First-principles data

| Formula | Space group | Theory | me* [mₑ] |
|---|---|---|---|
| Bi2VPO8 | I-4 | PBE | 2.23 |